Calculated properties

Crystal, Symmetry, Case, Theory, Remark, Result
CoSn(BO₃)₂(01-12) surface, R-3, terminated by a half layer of B₂O₂ over 2 O, r²SCAN+U, -, E_surf 1.0 J m-2
baddeleyite-type HfO₂, -, F–Ca complex (Fᵢ–Ca_Hf), r²SCAN, Ca_Hf–F_i can rearrange into a lower defect, metastable charge-state transition level (2-/3-) referenced to the VBM 1.21 eV
orthorhombic LiInSe₂, -, Se self-interstitial, HSE06, -, charge-state transition level (2+/+) referenced to the VBM 0.47 eV; charge-state transition level (2+/+) under the CBM 2.19 eV; charge-state transition level (+/0) referenced to the VBM 0.54 eV; charge-state transition level (+/0) under the CBM 2.11 eV; charge-state transition level (0/2-) referenced to the VBM 2.57 eV; charge-state transition level (0/2-) under the CBM 0.09 eV
tetragonal LaVO₄, -, substitutional N on the O site, r²SCAN with HSE06 band edges, -, number of unpaired electrons in the +1 charge state 2; number of unpaired electrons in the 0 charge state 1; number of unpaired electrons in the -1 charge state 0.00
MgSb₄Se₇(0001) surface, P-3m1, "terminated by Se over Sb and Se, from the bulk band edges", r²SCAN+rVV10, -, E_vac − E_VBM 5.1 eV
ScZn₁₂(100) surface, I4/mmm, "terminated by ScZn₄ over Zn and, on the other side, terminated by Zn over Zn and 4 Zn", r²SCAN, -, γ_avg 1.12 J m-2; mean surface stress (fxx + fyy)/2 (tension positive) 2.2 N/m
HgCdS₂, Pna2₁, S-on-Cd antisite, r²SCAN+rVV10 with HSE06 band edges, further charges may be stable, charge-state transition level (2+/+) referenced to the VBM 0.36 eV; charge-state transition level (2+/+) under the CBM 0.97 eV; charge-state transition level (+/0) referenced to the VBM 0.67 eV; charge-state transition level (+/0) under the CBM 0.66 eV
TmP₅(10-1) surface, P2₁/m, "terminated by P over TmP₂, from the bulk band edges", r²SCAN, 4f levels left out, E_vac − E_VBM 5.1 eV